Simulation summary

formula	system	functional	remark	result
Al on the Zr sublattice paired with a missing O atom at the 180° ferroelectric domain wall on (010) in polar orthorhombic (Pca2₁) ZrO$_{2}$	with the tetragonal pattern kept and the polar layers in register, charge +1, defect at (0, 0, 0) and (-0.25, -0.25, 0.25) of the non-polar parent's cell, 3-fold O site, one defect per 54 Å² of wall	r2SCAN+rVV10	not checked against measurements; the wall slides freely from some places; uncorrected for its images' field, which can attract the wall	defect–domain-wall binding energy (positive = attractive) 1.015 eV
O vacancy at the 180° domain boundary on the (010) plane in polar Pca2₁ Hf$_{0.5}$Zr$_{0.5}$O$_{2}$	with the tetragonal pattern kept and the polar layers in register, cations ordered in planes that alternate along c, charge +1, defect at (0.25, 0.75, 0.25) of the non-polar parent's cell, 3-fold O site, one defect per 53 Å² of wall	HSE06 on r2SCAN+rVV10 geometries	not checked against measurements; the wall slides freely from some places; the wall is held partway through a step, so it depends on the defects' spacing; uncorrected for its images' field, which can attract the wall	defect–domain-wall binding energy (positive = attractive) 0.110 eV
Ta in place of Hf paired with N in place of O at the 180° domain wall on (010) in polar orthorhombic (Pca21) Hf0.5Zr0.5O2	with the tetragonal pattern reversed and the polar layers in register, which is locally Pbca, cations ordered in planes that alternate along c, charge 0, defect at (0, 0, 0) and (0.25, -0.25, 0.25) of the non-polar parent's cell, 3-fold O site, one defect per 53 Å² of wall	PBEsol on r2SCAN+rVV10 geometries	not checked against measurements	defect–domain-wall binding energy (positive = attractive) 0.080 eV; absolute energy difference between the two domains 0.000 eV
N on the O sublattice at the 180° domain boundary on (010) in polar orthorhombic Hf$_{0.5}$Zr$_{0.5}$O$_{2}$ (Pca2_1, No. 29)	with the tetragonal pattern reversed and the polar layers in register, which is locally Pbca, cations ordered in planes that alternate along c, at +1% biaxial strain across the polar axis, charge -1, defect at (0.25, 0.75, 0.25) of the non-polar parent's cell, 3-fold O site, one defect per 53 Å² of wall	HSE06 on r2SCAN+rVV10 geometries	not checked against measurements; uncorrected for its images' field, which can attract the wall	defect–domain-wall binding energy (positive = attractive) 0.066 eV; absolute energy difference between the two domains 0.000 eV
substitutional B–Sc pair on Al sites at the 180° (10$\bar{1}$0) domain wall of wurtzite AlN	the zigzag inversion boundary IDB*, charge 0, defect at (0.333, 0.667, 0) and (-0.667, -0.333, 0) of the non-polar parent's cell, one defect per 93 Å² of wall	LDA on r2SCAN+rVV10 geometries	not checked against measurements	defect–domain-wall binding energy (positive = attractive) 0.181 eV; absolute energy difference between the two domains 0.000 eV
H on the O sublattice at the 180° domain boundary on (010) in polar orthorhombic HfO$_{2}$ (Pca2_1, No. 29)	with the tetragonal pattern reversed and the polar layers in register, which is locally Pbca, charge +1, defect at (0.25, 0.25, 0.25) of the non-polar parent's cell, 4-fold O site, one defect per 53 Å² of wall	PBEsol on r2SCAN+rVV10 geometries	not checked against measurements; uncorrected for its images' field, which can attract the wall	defect–domain-wall binding energy (positive = attractive) -0.001 eV; absolute energy difference between the two domains 0.000 eV
proton bound to O at the 180° domain wall on (100) in tetragonal BaTiO3	with a and b clamped to SrTiO3, charge +1, defect at (0, 0.5, 0.5) of the non-polar parent's cell, one defect per 65 Å² of wall	LDA on r2SCAN+rVV10 geometries	not checked against measurements; uncorrected for its images' field, which can attract the wall	defect–domain-wall binding energy (positive = attractive) 0.016 eV; absolute energy difference between the two domains 0.000 eV
Zr-on-Nb substitutional defect at the 180° ferroelectric domain wall parallel to (11$\bar{2}$0) in R3c LiNbO$_{3}$	the Y wall, charge -1, defect at (0, 0, 0) of the non-polar parent's rhombohedral cell, one defect per 82 Å² of wall	LDA on r2SCAN+rVV10 geometries	not checked against measurements; uncorrected for its images' field, which can attract the wall	defect–domain-wall binding energy (positive = attractive) 0.046 eV; absolute energy difference between the two domains 0.003 eV
Gd on the Hf sublattice at the 180° domain boundary on (100) in polar orthorhombic HfO$_{2}$ (Pca2_1, No. 29)	with the tetragonal pattern kept and the polar layers in register, charge -1, defect at (0.5, 0, 0.5) of the non-polar parent's cell, one defect per 51 Å² of wall	r2SCAN+rVV10	not checked against measurements; the fixed cell favours places midway through a step; uncorrected for its images' field, which can attract the wall	defect–domain-wall binding energy (positive = attractive) 0.041 eV
Al on the Hf sublattice at the 180° domain boundary on (010) in polar orthorhombic Hf$_{0.5}$Zr$_{0.5}$O$_{2}$ (Pca2_1, No. 29)	with the tetragonal pattern reversed and the polar layers in register, which is locally Pbca, cations ordered in planes that alternate along c, charge -1, defect at (0, 0, 0) of the non-polar parent's cell, one defect per 53 Å² of wall	LDA on r2SCAN+rVV10 geometries	not checked against measurements; uncorrected for its images' field, which can attract the wall	defect–domain-wall binding energy (positive = attractive) 0.011 eV; absolute energy difference between the two domains 0.003 eV
W-on-Nb substitutional defect at the 180° ferroelectric domain wall parallel to (11$\bar{2}$0) in R3c LiNbO$_{3}$	the Y wall, charge +1, defect at (0.5, 0.5, 0.5) of the non-polar parent's rhombohedral cell, one defect per 82 Å² of wall	r2SCAN+rVV10	not checked against measurements; uncorrected for its images' field, which can attract the wall	defect–domain-wall binding energy (positive = attractive) 0.034 eV; absolute energy difference between the two domains 0.000 eV
Y on the Hf sublattice paired with a missing O atom at the 180° ferroelectric domain wall on (100) in polar orthorhombic (Pca2₁) HfO$_{2}$	with the tetragonal pattern kept and the polar layers in register, charge +1, defect at (0.5, 0, 0.5) and (0.25, -0.25, 0.75) of the non-polar parent's cell, 3-fold O site, one defect per 51 Å² of wall	LDA on r2SCAN+rVV10 geometries	not checked against measurements; the wall slides freely from some places; the fixed cell favours places midway through a step; uncorrected for its images' field, which can attract the wall	defect–domain-wall binding energy (positive = attractive) 0.563 eV
S in place of N at the 180° domain wall on (10-10) in wurtzite AlN	the zigzag inversion boundary IDB*, charge +1, one defect per 93 Å² of wall	PBEsol on r2SCAN+rVV10 geometries	not checked against measurements; a deeper place may be missing; uncorrected for its images' field, which can attract the wall	defect–domain-wall binding energy (positive = attractive) 0.071 eV
Sc substituting for Ga at the 180° domain wall on (21$\bar{3}$0) in wurtzite GaN	an IDB* with a kink every 2½ cells, whose step moves those kinks, charge 0, one defect per 87 Å² of wall	HSE06 on r2SCAN+rVV10 geometries	not checked against measurements	defect–domain-wall binding energy (positive = attractive) 0.113 eV; absolute energy difference between the two domains 0.000 eV
V_N at a (10$\bar{1}$0) 180° domain wall in wurtzite AlN	the zigzag inversion boundary IDB*, at -2% biaxial strain across the polar axis, charge +1, one defect per 92 Å² of wall	LDA on r2SCAN+rVV10 geometries	not checked against measurements; uncorrected for its images' field, which can attract the wall	defect–domain-wall binding energy (positive = attractive) 0.255 eV; absolute energy difference between the two domains 0.000 eV
Sc in place of Al paired with Sc in place of Al at the 180° domain wall on (10-10) in wurtzite AlN	the zigzag inversion boundary IDB*, charge 0, defect at (0.333, 0.667, 0) and (0.333, -0.333, 0) of the non-polar parent's cell, one defect per 93 Å² of wall	r2SCAN on r2SCAN+rVV10 geometries	not checked against measurements	defect–domain-wall binding energy (positive = attractive) 0.088 eV; absolute energy difference between the two domains 0.000 eV